We ran DFT (r2SCAN) on 2H-silver ([0001]–[11-20] shear strain: +6.75%) and found that its mean distance to the nearest neighbour is 2.848 Å, its shortest distance from Ag to its first shell of neighbours is 2.848 Å and its longest distance from Ag to its first shell of neighbours is 3.008 Å.

We ran DFT (r2SCAN) on wurtzite indium arsenide (under biaxial strain of -4.5% in the (0001) plane, other dimensions fixed) and found that its mean distance to the nearest neighbour is 2.561 Å, its shortest distance from In to its first shell of neighbours is 2.561 Å and its longest distance from In to its first shell of neighbours is 2.588 Å.

We ran DFT (r2SCAN) on CrMn2Ga (space group Fm-3m) (+2.4% biaxial strain in the (001) plane, other dimensions held) (remark: doubtful: the run may have ended in a false, metastable or unconverged electronic or spin state) and found that its mean distance to the nearest neighbour is 2.702 Å, its shortest distance from Ga to its first shell of neighbours is 2.702 Å and its longest distance from Ga to its first shell of neighbours is 2.702 Å.

When Al4InP3Se3 (space group Pmm2, orthorhombic) (using the Al4GaP3Se3 cell parameters) is calculated with DFT (r2SCAN), the mean distance to the nearest neighbour is 2.352 Å and the mean distance from the In site to its 4 nearest neighbours is 2.504 Å.

When WC-type HfS (space group P-6m2) (+2.4% biaxial strain in the (11-20) plane, other dimensions held) is calculated with DFT (r2SCAN), the mean distance to the nearest neighbour is 2.645 Å, the shortest distance from Hf to its first shell of neighbours is 2.645 Å and the longest distance from Hf to its first shell of neighbours is 2.661 Å.

When TaRu (space group Pmmn, orthorhombic) (using the MoRu cell parameters) is calculated with DFT (PBEsol), the mean distance to the nearest neighbour is 2.582 Å and the mean distance from the Ta site to its 12 nearest neighbours is 2.746 Å.

We ran hybrid DFT (HSE06) on WAlO4 (space group C2/m, monoclinic) (under biaxial strain of +2% in the (001) plane, other dimensions fixed) and found that its mean distance to the nearest neighbour is 1.923 Å, its shortest distance from O to its first shell of neighbours is 1.915 Å and its longest distance from O to its first shell of neighbours is 2.045 Å.

We ran DFT (r2SCAN) on LaPd4Zn (space group Cmmm, orthorhombic) (under biaxial strain of -4.5% in the (100) plane, other dimensions fixed) and found that its mean distance to the nearest neighbour is 2.566 Å, its shortest distance from Zn to its first shell of neighbours is 2.507 Å and its longest distance from Zn to its first shell of neighbours is 2.530 Å.

We ran DFT (r2SCAN) on BaSrHf2O6 (space group R3, rhombohedral) ([0001]–[11-20] shear strain: +1.5%) and found that its mean distance to the nearest neighbour is 2.148 Å, its shortest distance from Sr to its first shell of neighbours is 2.444 Å and its longest distance from Sr to its first shell of neighbours is 2.631 Å.

We ran DFT (r2SCAN) on In2GaAs2Bi (space group Cm, monoclinic) (using the In2GaAs2Sb cell parameters) and found that its mean distance to the nearest neighbour is 2.557 Å and its mean distance from the Bi site to its 4 nearest neighbours is 2.807 Å.

When Hf3S3SeTe2 (space group P31m, trigonal) ([11-20]–[0001] shear strain: +3.38%) is calculated with r²SCAN+D3(BJ), the mean distance to the nearest neighbour is 2.628 Å, the shortest distance from Te to its first shell of neighbours is 2.877 Å and the longest distance from Te to its first shell of neighbours is 2.884 Å.

We ran DFT (r2SCAN) on PdRuF6 (space group R-3, rhombohedral) (under biaxial strain of +1% in the (0001) plane, other dimensions fixed) and found that its mean distance to the nearest neighbour is 1.956 Å, its shortest distance from Pd to its first shell of neighbours is 2.162 Å and its longest distance from Pd to its first shell of neighbours is 2.162 Å.

When PtNiSi (space group P3m1, trigonal) ([1-100] axis strained by +3.6%, remaining dimensions unchanged) is calculated with DFT (r2SCAN), the mean distance to the nearest neighbour is 2.334 Å, the shortest distance from Pt to its first shell of neighbours is 2.395 Å and the longest distance from Pt to its first shell of neighbours is 2.867 Å.

When Ga4NAs3 (space group Pmm2) (on the lattice of Ga4NP3) is calculated with DFT (r2SCAN), the mean distance to the nearest neighbour is 2.151 Å and the mean distance from the As site to its 4 nearest neighbours is 2.358 Å.

We ran DFT (r2SCAN) on Na3In2GaO6 (space group P-31m, trigonal) ([0001] axis strained by +2%, remaining dimensions unchanged) and found that its mean distance to the nearest neighbour is 2.188 Å, its shortest distance from In to its first shell of neighbours is 2.193 Å and its longest distance from In to its first shell of neighbours is 2.193 Å.

When TiCo5 (space group Cmmm) (on the lattice of TiIr5) is calculated with DFT (r2SCAN) (remark: doubtful), the mean distance to the nearest neighbour is 2.646 Å and the mean distance from the Co site to its 12 nearest neighbours is 2.716 Å.

When Sc3GaN4 (space group Cmmm, orthorhombic) (under biaxial strain of -1.5% in the (010) plane, other dimensions fixed) is calculated with DFT (r2SCAN), the mean distance to the nearest neighbour is 2.166 Å, the shortest distance from Ga to its first shell of neighbours is 2.133 Å and the longest distance from Ga to its first shell of neighbours is 2.288 Å.

We ran DFT (r2SCAN) on In2Al4N3As3 (space group P3m1, trigonal) (using the Ga2Al4N3As3 cell parameters) and found that its mean distance to the nearest neighbour is 2.080 Å and its mean distance from the In site to its first shell of neighbours is 2.135 Å.

We ran DFT (r2SCAN) on aluminum antimonide (under biaxial strain of -3.6% in the (001) plane, other dimensions fixed) and found that its mean distance to the nearest neighbour is 2.614 Å, its shortest distance from Sb to its first shell of neighbours is 2.614 Å and its longest distance from Sb to its first shell of neighbours is 2.614 Å.

We ran DFT (r2SCAN) on LiAg4H5 (space group I4/m, tetragonal) (using the LiAg4F5 cell parameters) and found that its mean distance to the nearest neighbour is 1.901 Å and its mean distance from the H site to its first shell of neighbours is 2.066 Å.

When BeCd3Te3S (space group Cm, monoclinic) (using the BeZn3Te3S cell parameters) is calculated with DFT (r2SCAN), the mean distance to the nearest neighbour is 2.302 Å and the mean distance from the Cd site to its 4 nearest neighbours is 2.637 Å.

When WCo3Al2 (space group P4/mmm) (+1.5% biaxial strain in the (001) plane, other dimensions held) is calculated with DFT (r2SCAN), the mean distance to the nearest neighbour is 2.482 Å, the shortest distance from Co to its first shell of neighbours is 2.449 Å and the longest distance from Co to its first shell of neighbours is 2.930 Å.

When Mg2Ga (space group P4/nmm, tetragonal) (using the Mg2Si cell parameters) is calculated with DFT (r2SCAN), the mean distance to the nearest neighbour is 2.686 Å and the mean distance from the Ga site to its 9 nearest neighbours is 2.860 Å.

We ran DFT (r2SCAN) on magnesium boron nitride (space group P4/mmm, tetragonal) (under biaxial strain of +2% in the (001) plane, other dimensions fixed) and found that its mean distance to the nearest neighbour is 1.756 Å, its shortest distance from B to its first shell of neighbours is 1.344 Å and its longest distance from B to its first shell of neighbours is 1.344 Å.

When Al2AsPSe6Te2 (space group P1) (on the lattice of Ga2AsPSe6Te2) is calculated with DFT (PBEsol), the mean distance to the nearest neighbour is 2.376 Å and the mean distance from the Al site to its 4 nearest neighbours is 2.476 Å.

When HfTi3CN3 (space group Pm-3m, cubic) (using the HfZr3CN3 cell parameters) is calculated with DFT (PBEsol), the mean distance to the nearest neighbour is 2.284 Å and the mean distance from the Ti site to its 6 nearest neighbours is 2.284 Å.

When KSnS3 (space group P-1, triclinic) (under biaxial strain of -4.5% in the (001) plane, other dimensions fixed) is calculated with DFT (r2SCAN), the mean distance to the nearest neighbour is 2.490 Å, the shortest distance from S to its first shell of neighbours is 2.083 Å and the longest distance from S to its first shell of neighbours is 2.549 Å.

When Pb2AlNbO6 (space group Fm-3m) (+2.4% shear strain between [001] and [110]) is calculated with DFT (r2SCAN), the mean distance to the nearest neighbour is 2.098 Å, the shortest distance from Pb to its first shell of neighbours is 2.742 Å and the longest distance from Pb to its first shell of neighbours is 2.809 Å.

When MgCd3SeTe3 (space group Pmm2, orthorhombic) ([010] axis strained by +2%, remaining dimensions unchanged) is calculated with DFT (r2SCAN), the mean distance to the nearest neighbour is 2.774 Å, the shortest distance from Cd to its first shell of neighbours is 2.715 Å and the longest distance from Cd to its first shell of neighbours is 2.847 Å.

We ran DFT (r2SCAN) on strontium oxide (space group P42/mnm, tetragonal) (using the BaO cell parameters) and found that its mean distance to the nearest neighbour is 2.518 Å and its mean distance from the Sr site to its 4 nearest neighbours is 2.566 Å.

When MgFeNi2C (space group P4/mmm, tetragonal) ([100] axis strained by -1.5%, remaining dimensions unchanged) is calculated with DFT (PBEsol), the mean distance to the nearest neighbour is 2.017 Å, the shortest distance from Mg to its first shell of neighbours is 2.627 Å and the longest distance from Mg to its first shell of neighbours is 2.655 Å.

We ran r²SCAN+rVV10 on GST124 (space group R3m, rhombohedral) ([1-100]–[0001] shear strain: +1.5%) and found that its mean distance to the nearest neighbour is 2.961 Å, its shortest distance from Ge to its first shell of neighbours is 2.813 Å and its longest distance from Ge to its first shell of neighbours is 2.813 Å.